PBE predicts that the (001) face of tetragonal NiW₂ (space group I4/mmm) (film thickness 8.3 Å) has a γ_surf of 3.26 J/m².